Si with 2 Al and 1 P added and 4 host atom(s) removed (charge state −2, configuration 533791); PBEsol; energy from the start -0.44 eV